Calculated properties

| formula | symmetry | method | result |
|---|---|---|---|
| rhombohedral Ta$_{2}$CTe$_{2}$ | R-3m | r2SCAN+rVV10 | interband imaginary permittivity ε″ at 3 eV 15; interband imaginary permittivity ε″ at 5 eV 10 |
| tetragonal Ca$_{2}$Rh$_{5}$ZnP$_{2}$ | P4/mbm | r2SCAN | interband imaginary permittivity ε″ at 0.5 eV 50; interband imaginary permittivity ε″ at 0.75 eV 33; interband imaginary permittivity ε″ at 1 eV 38; interband imaginary permittivity ε″ at 1.25 eV 28; interband imaginary permittivity ε″ at 1.5 eV 22; interband imaginary permittivity ε″ at 2 eV 20 |
| orthorhombic Ca$_{4}$CuAu$_{3}$ | Pmm2 | r2SCAN | interband imaginary permittivity ε″ at 3 eV 6.2; interband imaginary permittivity ε″ at 5 eV 4.2 |
| tetragonal Sr$_{2}$RhInN | P4/mmm | r2SCAN | interband imaginary permittivity ε″ at 3 eV 4.6; interband imaginary permittivity ε″ at 5 eV 4.7 |
| MgNb3Ir4 | P4/mmm | r2SCAN | interband imaginary permittivity ε″ at 3 eV 22; interband imaginary permittivity ε″ at 5 eV 14 |
| monoclinic Y$_{4}$Bi$_{2}$SbSe | P2/m | r2SCAN+rVV10 | interband imaginary permittivity ε″ at 0.5 eV 1.6; interband imaginary permittivity ε″ at 0.75 eV 0.89; interband imaginary permittivity ε″ at 1 eV 2.8; interband imaginary permittivity ε″ at 1.25 eV 5.9; interband imaginary permittivity ε″ at 1.5 eV 6.8; interband imaginary permittivity ε″ at 2 eV 9.8 |
| tetragonal YNi$_{4}$Zn$_{8}$ | I4/mmm | r2SCAN | interband imaginary permittivity ε″ at 0.5 eV 72; interband imaginary permittivity ε″ at 0.75 eV 37; interband imaginary permittivity ε″ at 1 eV 27; interband imaginary permittivity ε″ at 1.25 eV 18; interband imaginary permittivity ε″ at 1.5 eV 15; interband imaginary permittivity ε″ at 2 eV 17 |
| tetragonal Y$_{2}$ScZrO | P4/mmm | r2SCAN | interband imaginary permittivity ε″ at 0.5 eV 69; interband imaginary permittivity ε″ at 0.75 eV 51; interband imaginary permittivity ε″ at 1 eV 31; interband imaginary permittivity ε″ at 1.25 eV 27; interband imaginary permittivity ε″ at 1.5 eV 19; interband imaginary permittivity ε″ at 2 eV 20 |